First-principles data

Within r2SCAN, La_i in amorphous CaMgSi2O6 (in the +1 charge state, mean over the most stable site of each cell) (remark: this method missed its lab check; a learned potential made the glass) is found to have a nearest-neighbor distance of La of 2.25 Å. Within r2SCAN, La_i in amorphous Y2Si2O7 (in the +2 charge state, mean over the most stable site of each cell) (remark: this method missed its lab check; a learned potential made the glass; charge or spin leaves the guest in some cells) is found to have a nearest-neighbor distance of La of 2.31 Å.